Calculated properties

With TASK, we obtain for an O vacancy near the interface of amorphous HfO2 on monolayer WS2 (3.2 Å from interface 1 in a-HfO2, coordinated by 3 Hf) (remark: one site in one model; shallow levels aren't counted; a lower structure may be missing) a stable charge state with the Fermi level at the VBM of monolayer WS2 of 2 e and a most stable charge state for EF at the CBM of single-layer WS2 of 1 e.